First-principles data

With DFT-LDA, we obtain for a (010)-oriented Cd3 Se2 Te1 surface (space group Imm2) (13.2 Å thick film) an electron affinity of 4.61 eV.
Calculations on a (001)-oriented Be1 I3 Rb1 surface (space group C2/m) (18.0 Å thick film) with r2SCAN meta-GGA yield an electron affinity of 1.30 eV.
Calculations on a (110)-oriented Mg1 Te3 Zn2 surface (space group C2221) (17.7 Å thick film) with HISS yield an electron affinity of 3.49 eV.
Calculations on a (100)-oriented Al1 B1 In1 P3 surface (space group Pmn21) (11.1 Å thick film) with r2SCAN meta-GGA yield an electron affinity of 4.19 eV.
With GGA-PBEsol, we obtain for a (001)-oriented Ga1 O4 V1 surface (space group C2/m) (18.6 Å thick film) an electron affinity of 4.85 eV.
With r2SCAN+rVV10, we obtain for a 2D form of Cl1 I1 Pb1 (space group P3m1) (N = 4 layers) (remark: doubtful) an electron affinity of 3.72 eV.
With HSE06 hybrid DFT, we obtain for a (110)-oriented O2 Zn1 surface (space group Pa-3) (6.9 Å thick film) an electron affinity of 3.36 eV.
With HSE06 hybrid DFT, we obtain for a (010)-oriented Bi1 S2 Sc1 surface (space group C2/c) (7.3 Å thick film) an electron affinity of 3.80 eV.